Calculated properties

- monoclinic Ge<sub>2</sub>IrPt [P2<sub>1</sub>/m], (010) surface plane, 5.5 Å thick film: HISS (remark: doubtful: it includes the strain energy of another functional's geometry) surface energy σ 1.82 J m⁻²
- CaCoSb2, (101) film, about 8 Å thick (on the ordered crystal's own axes): TASK (remark: doubtful) work function Φ 4.09 eV